TaMoN2 in Pmm2; PBE; volume 10.6 Å³/atom